At the PET-OMat-S (machine-learned potential) level, Cd3Zn2Te4Se (space group Cm) (at 6 GPa) shows an average volume per atom of 29 Å³/atom.